Compound  System  Method  Remark  Result
hydroxylated wz-ZnO(0001) (5.6 μ-OH nm⁻²)  Al atom (in C4H10AlO; bonded to O and C, and to 2 O of the surface) of the adsorbed product of the step O-H* + AlMe2(OiPr) → O-AlMe(OiPr)* + CH4, at a coverage of 0.92/nm²  PBEsol ΔSCF on r2SCAN+rVV10 geometries  its lab check passed, but had no case like this; the slab has an unscreened polarization field; the slab's own field lowers the top's lines by roughly 0.2 eV against the substrate's; its calibration, in a metal, may not carry over; the product may have lower forms  Al 2p3/2 binding energy (referenced to the vacuum level of the adsorbate-free surface, calibrated to one measured line) 76.07 eV
elementary step *CH2C → *CHC + *H on the Ni/Si-terminated (010) facet of NiSi in the cell setting with b < a < c  -  harmonic transition-state theory on rev-vdW-DF2  this method missed its lab check on barriers  log₁₀ of the forward rate constant kf (s⁻¹) at 200 °C -0.2; log₁₀ of the forward rate constant kf (s⁻¹) at 300 °C 2.2; log₁₀ of the forward rate constant kf (s⁻¹) at 400 °C 3.8; base-10 logarithm of the per-site reverse rate constant in s⁻¹ at 300 °C and unit coverages 6.9
hydroxylated rutile SnO2(110) with surface densities of 4.7 terminal and 4.7 bridging OH per nm²  C atom (in CH4GaO; bonded to 3 H and Ga) of the adsorbed product of the step O-GaMe2* + H2O → O-GaMe(OH)* + CH4 (earlier: GaMe3 binds at O-H and loses Me as CH4), at a coverage of 0.78/nm²  r2SCAN ΔSCF on r2SCAN+rVV10 geometries  not checked against measurements; the product may have lower forms  C 1s core-electron binding energy shift (ΔCEBE) from C attached to 3 H and one Ga in gaseous Me3Ga -0.23 eV; initial-state contribution to the C 1s core-level shift relative to C bonded to 3 H and Ga in gaseous GaMe3 0.71 eV; final-state part of the C 1s binding-energy shift vs. C bonded to 3 H and Ga in gas-phase TMGa -0.94 eV
c-BN  point defect B_N, charge +3, spin 1/2, about C1 symmetry, nucleus: N with 4 B at 1.55 to 1.58 Å, 2.02 Å from the atom with the most spin  HSE06  this charge is never the stable one  ¹⁴N HFC principal value Aii (lowest in magnitude) 23.8 MHz; ¹⁴N principal hyperfine coupling constant (middle by magnitude) 23.8 MHz; ¹⁴N HFC tensor principal value of greatest magnitude 43.4 MHz; core spin-polarisation contribution to the ¹⁴N Fermi contact term -5.76 MHz